compound; case; functional; remark; energy change from the stoichiometric interface (relative to N2 at 0 K, uncorrected) [eV per N removed]
wurtzite-structured AlN(0001) thin film with ruthenium (0001) top and bottom electrodes shorted together; 8 cation planes thick, hcp Ru strained to fit the film, abrupt single-domain model, with 1/3 N removed for each outermost cation at its top interface, polarized toward the top interface; r2SCAN+rVV10; "not checked against measurements; includes any change in the interface's reconstruction"; 3.45